Calculated properties

AuCu₄Pd₅ (space group P4/mmm); DFT-r2SCAN; colour CIELAB (L*) 82; colour CIELAB (a*) 1; colour CIELAB (b*) 4; colour CIELAB (C*) 4
Hf₃In₃Zr₂ (space group Pmmm); DFT-r2SCAN; absorption of a small sphere in water (400 to 700 nm) 16 μm²/μm³; absorption of a small sphere in water (700 to 1350 nm) 5.2 μm²/μm³
H₆K₂N₃Na (space group P4₂/m); r2SCAN shifted to the HSE06 gap; refractive index at long wavelengths 1.56; electronic permittivity 2.42; refractive index at 589 nm 1.58; birefringence at long wavelengths 0.007; birefringence at 589 nm 0.009; Abbe number 28
Ir₂Pt₃Rh₄ (space group C2/m); DFT-r2SCAN; nearest neighbours (Ir–Ir) 2.68 Å; nearest neighbours (Rh–Ir) 2.69 Å; nearest neighbours (Ir–Pt) 2.70 Å; nearest neighbours (Rh–Pt) 2.71 Å
Ga₂LaMg₂Pd₂ (space group R3̄m); DFT-r2SCAN; unscreened plasma energy of free electrons 4.83 eV; least unscreened plasma energy over polarisations 3.53 eV; lowest plasmon 13.01 eV; plasmonic quality −ε1/ε2 at 633 nm 0.64; sunlight absorbed by an opaque piece 35 %; daylight through a 10 nm film 44 %
LaNi (space group Cmcm); DFT-r2SCAN; colour CIELAB (L*) 81; colour CIELAB (a*) -1; colour CIELAB (b*) 4; colour CIELAB (C*) 4
Co₂Sc₂Ti (space group C2/c); DFT-r2SCAN; quadrupole coupling size (Ti) 22.9 MHz; highest NQR line (Ti) 4.67 MHz; field gradient Vzz (Co) -1.76 ×10²¹ V/m²; field gradient's asymmetry (Co) 0.18; quadrupole coupling size (Co) 17.9 MHz; highest NQR line (Co) 3.83 MHz
Be₉HfMo₂ (space group R3̄m); DFT-r2SCAN; volume 10 Å³ per atom
Ca₂MgNSb (space group P4/mmm); DFT-r2SCAN; shear modulus 56.8 GPa; Young's modulus 133 GPa; Poisson ratio 0.17; density 3.86 g/cm³; hydrostatic bulk modulus 67.9 GPa; universal anisotropy index 0.22
Ag₂CaGeS₄ (space group I222); DFT-HSE06; calculated least direct gap 1.58 eV; calculated band gap with spin-orbit coupling 1.24 eV
Ir₃RhTa₄ (space group Pmmm); DFT-r2SCAN; bulk modulus 285 GPa
Sn(SO3)2 (space group P21/c); DFT-r2SCAN; hole mass (at 12° from a) 2.1 m_e; hole mass (along b) 2.5 m_e; hole mass (at 12° from the normal to the ab plane) 3.5 m_e
FrCeZnSe3 (space group Cmcm); r2SCAN+rVV10; volume 32 Å³ per atom
BiO₃Rh (space group C2/m); DFT-r2SCAN; nearest neighbours (Rh–O) 2.00 Å; nearest neighbours (Bi–O) 2.09 Å
AgSb₂SnTe₄ (space group P2/m); r2SCAN+rVV10; energy of formation -0.1 eV per atom
NaNd4N2I7 (space group Pna21); r2SCAN+rVV10; hole mass (along c) 0.42 m_e; hole mass (along b) 1.6 m_e; hole mass (along a) 3.5 m_e